Crystal, Space group, Theory, Cell volume per atom [Å3/atom]
CrTi3Se6S2, P-3m1, r²SCAN+rVV10, 20.7
Ba3YInSb4, "Pnma, orthorhombic", r²SCAN, 37.7
NbFe2Rh3, "P4/mmm, tetragonal", r²SCAN, 13.8
YNi4PSe4, "P3, trigonal", r²SCAN+rVV10, 18.9
MnCrVS3, "P6322, hexagonal", r²SCAN+rVV10, 16.1
AgCu2AsS4, Pmn21, r²SCAN+rVV10, 19.2
FrDy2AlO5, "P21/c, monoclinic", r²SCAN+rVV10, 17.2
ZrNb2Fe5, P63mc, r²SCAN, 14.5
RhNb2O7, "C2221, orthorhombic", r²SCAN+rVV10, 11.4
Ti2Ge2O5, "Pmma, orthorhombic", r²SCAN+U, 13.2
Ta2CuB2, "R-3m, rhombohedral", r²SCAN, 12.0
Zn3Bi, R-3m, r²SCAN+rVV10, 19.2